Computed values

chalcopyrite CuAlSe₂
functional: r²SCAN
ρ_calc: 4.78 g/cm³
energy above the convex hull of competing phases: -38 meV/atom
atomisation energy per atom: 3.90 eV atom⁻¹
experiment: density 4.7 g/cm³ (chalcopyrite)

rhombohedral Lu₆WO₁₂ [No. 148]
functional: GGA-PBE
magnetic moment: 0.0 μ_B/atom

rhombohedral Si(NH₃)H₃I [No. 160]
functional: r2SCAN+D4
magnetic moment: 0.0 μ_B/atom

tetragonal LiAgTe [No. 139]
functional: r2SCAN+rVV10
ρ_calc: 4.15 g/cm³
energy above the convex hull of competing phases: 216 meV/atom
atomisation energy per atom: 2.85 eV atom⁻¹